Simulation summary

formula & case & theory & remark & result \\
\hline
amorphous In-Ga-Zn oxide (In:Ga:Zn = 2:1:1) & O atom (of those within 4 Å) whose 1s level changes most at an O vacancy holding one H (charge +1) & LAK ΔSCF on r2SCAN geometries & not checked against measurements; a learned potential made the glass; some sites include a lasting rearrangement of the glass & 1σ width of the O 1s core-level shift (CLS) distribution for 24 sites 0.38 eV \\
low-density amorphous InGaZnO$_{4}$ (4.75 g/cm³) & hydroxyl's O at interstitial H (charge -1; with two electrons trapped on metals) & LAK ΔSCF on r2SCAN geometries & a learned potential made the glass; some sites may ionize in a larger cell; some sites aren't minima in HSE06; some sites include a lasting rearrangement of the glass; most sites are probably less stable than at charge +1 & 1σ width of the O 1s core-level shift (CLS) distribution for 34 sites 0.51 eV \\
amorphous In-Ga-Zn oxide (In:Ga:Zn = 10:1:1) & O atom (of those within 4 Å) whose 1s level changes most at interstitial H (charge -1) & r2SCAN ΔSCF & not checked against measurements; a learned potential made the glass; some sites aren't minima in HSE06; some sites include a lasting rearrangement of the glass; most sites probably have a lower form & 1σ width of the O 1s core-level shift (CLS) distribution for 28 sites 0.42 eV \\